First-principles data

r2SCAN gives a neutral Cu interstitial in CdZn5S5Se [R3] (24-atom cell) a largest shift of a host atom of 0.158 Å.
r2SCAN predicts that V_{Au}× (site 1 of 3) in LaAu₆ [No. 15] (28-atom supercell) has a mean outward shift of the defect site's first shell of neighbours of -0.108 Å and a largest shift of a host atom of 0.276 Å.
HISS predicts that Pt2Pd2Ni5 [C2/m] has a calculated band gap of 0.00 eV.
HSE06 predicts that a neutral Mg interstitial in MgCu6O8 [Fm-3m] (30-atom cell, from the pure elements) (remark: doubtful: it includes the strain energy of another functional's geometry) has a formation energy of -1.60 eV.
HSE06 predicts that Pt₅Cu₄ [No. 139] has a density of states within about 0.2 eV of the Fermi level of 0.468 states/eV per atom.
PBEsol gives BeHgZn₃Te₅(100) surface [No. 44] (slab thickness = 8.5 Å) an ionization potential of 4.95 eV.
r²SCAN+D3(BJ) gives a sheet of InRhBr6 [C2] (1 layer) an electron effective mass of 2.78 m_e.
r²SCAN+rVV10 gives V_{As}× in Sr₄As₂Te [No. 141] (28-atom supercell, referenced to the pure elements) a formation energy of 4.20 eV.
optB86b-vdW predicts that V_{Mo}× (site 1 of 2) in WMo₄N₅ [No. 187] (40-atom supercell) (remark: doubtful: the cells may differ in a second way, such as a distortion that only some of them made, so their differences needn't come from the stated change) has a density of states within about 0.4 eV of the Fermi level of 0.457 states/eV per atom.
r2SCAN gives Ba2Sr2PbTe5 [Amm2] a hole mass (harmonic mean over directions) of 0.463 m_e and an energy of mixing from Sr4PbTe5 and Ba4PbTe5 in the I4/mmm structure of 15.05 meV/atom.
HSE06 predicts that a neutral Cd-on-Zn antisite in Mg3Cd3Zn2O8 [C2/m] (32-atom cell) has a calculated widest gap near the Fermi level of 2.558 eV and a calculated gap between filled and empty levels of 2.558 eV.
HSE06 gives the (100) surface of Ti8Ir2Ga [C2/m] (11.3 Å film) (remark: doubtful: it includes the strain energy of another functional's geometry) a surface energy of 2.53 J/m2.
BLYP gives Na3LiS4 [C222] (remark: doubtful: it includes the strain energy of another functional's geometry) an energy of mixing from LiS and NaS in the I4/mmm structure of 17.21 meV/atom.
PBEsol predicts that V_{Zn}× (site 2 of 3) in LaHf₂Zn₉ [No. 166] (36-atom supercell) has a density of states within about 0.4 eV of the Fermi level of 0.695 states/eV per atom.
r²SCAN+D4 predicts that KAuO₂(100) surface [No. 63] (slab thickness = 8.7 Å) has an electron affinity of 2.21 eV.
PBEsol gives Ti₅Pd [No. 123] a volume of 16.2 Å³/atom.